First-principles data

barium tellurite (space group P2_1/c); r2SCAN shifted to the HSE06 gap; refractive index at 589 nm (at 12° from a): 1.83; refractive index at 589 nm (along b): 1.92; refractive index at 589 nm (at 25° from c): 1.96
NbMnAs (space group Pnma); r²SCAN; elastic constant (C44): 96.1 GPa; elastic constant (C55): 75.1 GPa; elastic constant (C66): 129 GPa
Rb5AgAs2 (space group P6_3/mmc); r2SCAN+rVV10; distance to the next valence band: 0.00 eV
La6MgTe8 (space group Fm-3m); HSE; calculated band gap: 0.00 eV
MgPd5Ag4 (space group P4/mmm); r²SCAN; mean interband ε2 from 800 to 2500 nm: 21
Ta12Cr (space group R-3m); r²SCAN; mean Bader basin volume (Ta): 18.4 Å³; mean Bader basin volume (Cr): 14.4 Å³
YZr2Ru (space group Immm); r²SCAN; interband ε2 (0.5 eV): 40; interband ε2 (0.75 eV): 44; interband ε2 (1 eV): 36; interband ε2 (1.25 eV): 32; interband ε2 (1.5 eV): 27; interband ε2 (2 eV): 22
ScRhGa5 (space group P4/mmm); r²SCAN (remark: metallic, and in good metals electrons carry most of the heat); electronic thermal conductivity by Wiedemann Franz at 300 K: 44 W/(m K); bulk over shear modulus: 2.13; longitudinal sound speed: 4.91 km/s; transverse sound speed: 2.64 km/s; mean sound speed: 2.94 km/s; Debye temperature: 342 K; minimum lattice thermal conductivity: 0.86 W/(m K)
CsBiCo2Cl8 (space group R-3); r2SCAN+U+rVV10; formation energy: -1.28 eV/atom
Zr4Ni2H9 (space group P-1); r²SCAN; absorption of a small sphere in water (400 to 700 nm): 17 μm²/μm³; absorption of a small sphere in water (700 to 1350 nm): 6.1 μm²/μm³
Sr3Zn4Ge2 (space group C2/m); r²SCAN; electrons per atom (filled shells, Zn 3d): 10; band centre from the Fermi level (filled shells, Zn 3d): -7.43 eV; electrons per atom (filled shells, Ge 4s): 1.7; band centre from the Fermi level (filled shells, Ge 4s): -8.26 eV; electrons per atom (filled shells, Ge 4p): 4.3; band centre from the Fermi level (filled shells, Ge 4p): -1.97 eV
Ba2Pd6GaBi (space group C2/m); r²SCAN; interband ε2 (0.5 eV): 34; interband ε2 (0.75 eV): 32; interband ε2 (1 eV): 26; interband ε2 (1.25 eV): 20; interband ε2 (1.5 eV): 19; interband ε2 (2 eV): 19